Computed values

DFT-LDA run on ScAlO3 (#140) finished: ΔH_f = -3.49 eV/atom
GGA-PBEsol run on Li4AuCuSb2 (#160) finished: lowest zone-centre optic mode frequency (negative when imaginary) = 41.07 1/cm
DFT-LDA run on Ga2Al4As3Sb3 (#8), [100], [010] shear strain component = +6.75% finished: computed band gap E_g = 0.28 eV
r2SCAN+D3(BJ) run on H2SeO4 (#19), under uniaxial strain of +0.5% in the [010] direction (remark: doubtful) finished: m_h* (harmonic average over directions) = 4.635 mₑ
HSE06@PBE run on Ga2SeS (#156), under uniaxial strain of +3% in the [1-100] direction finished: computed direct gap E_g,dir = 1.435 eV
r²SCAN run on FeGa3 (#136), under biaxial strain of +2.4% in the (001) plane finished: strain-induced change in total energy = 10.59 meV per atom, average in-plane normal stress (+ tensile, − compressive) = 4.471 GPa
EAM (force field) run on Ni2Cu3Co3 (#187) finished: elastic constant C11 = 148.2 GPa, elastic constant C12 = 148.6 GPa, elastic constant C13 = 65.71 GPa, elastic constant C33 = 278.1 GPa, elastic constant C44 = 18.37 GPa
GGA-PBEsol run on WMoS4, atomically thin sheet, uniaxially strained by +3.2% along a shortest lattice vector, transverse dimensions unchanged finished: E_vac − E_VBM = 5.82 eV
PBE+D3(BJ) run on SbVSe4 (#187) finished: total magnetic moment per atom = 0.16 μ_B/atom
PBE+D4 run on AlPO4 tridymite (#186) (remark: doubtful) finished: m_h* (harmonic average over directions) = 1.678 mₑ
PBE+U run on KTl2VF6 (#2) finished: total magnetic moment per atom = 0.20 μ_B/atom
GGA-PBEsol run on 4H diamond (C) (P63/mmc), +0.8% uniaxial strain along [0001] finished: computed direct gap E_g,dir = 5.221 eV [lab value: unstrained C (diamond, Fd-3m): smallest direct gap = 7.3 eV (298 K)]
HSE06@PBE run on wurtzite ZnO (#186), under uniaxial strain of +2% in the [1-100] direction finished: computed direct gap E_g,dir = 2.643 eV [lab value: unstrained ZnO (wurtzite, P63mc): band gap = 3.37 eV]
GGA-PBEsol run on Sr4SeS3 (#221) finished: computed direct gap E_g,dir = 2.205 eV
PET-MAD-S 1.6 (machine-learned potential) run on Li2YTe2F (#65) finished: Hill-averaged shear modulus G_H = 23.88 GPa, E_Hill = 60.39 GPa, Voigt-Reuss-Hill Poisson ratio ν_VRH = 0.264, longitudinal acoustic velocity (polycrystalline average) = 4.380 km/s, S-wave velocity of the polycrystalline material = 2.479 km/s, θ_D from the mean sound velocity = 274.1 K
GGA-PBEsol run on SnPtS2Te2, sheet finished: mean nearest-neighbour distance = 2.533 Å, separation of the outermost nuclei along the surface normal = 3.087 Å, lattice parameter a = 3.785 Å, b = 6.519 Å, Sn-site bond length averaged over the 3 nearest neighbours = 2.587 Å